Computed values

HSE06 + SOC run on monoclinic As2Te5 (No. 12), conduction-band electrons finished: Seebeck coefficient at 300 K (doping 1e+18 per cm³) = 23 μV/K, Seebeck coefficient at 300 K (doping 1e+19 per cm³) = 9 μV/K, Seebeck coefficient at 300 K (doping 1e+20 per cm³) = -68 μV/K, Seebeck coefficient at 300 K (doping 1e+21 per cm³) = -22 μV/K